Crystal & Symmetry & Theory & Im ε$_{inter}$ at ħω = 0.5 eV & Im ε$_{inter}$ at ħω = 0.75 eV & Im ε$_{inter}$ at ħω = 1 eV & Im ε$_{inter}$ at ħω = 1.25 eV & Im ε$_{inter}$ at ħω = 1.5 eV & Im ε$_{inter}$ at ħω = 2 eV \\
\hline
Bi1 Pt4 Sn3 Sr2 & P-4m2 & r2SCAN & 62 & 53 & 40 & 29 & 19 & 13 \\